DFT results

compound & system & functional & remark & highest harmonic wavenumber of the defect with the host atoms frozen [cm⁻¹] & Bader charge of that N [e] \\
\hline
nitrogen incorporated in place of oxygen in a low-density amorphous InGaZnO4 network (mass density 5.24 g/cm³) & charge -1, as a nitride ion, with N bonded to Ga at 1.91 Å, Ga at 1.93 Å, Zn at 2.03 Å, In at 2.34 Å & r²SCAN & a learned potential made the glass & 688 & -1.57 \\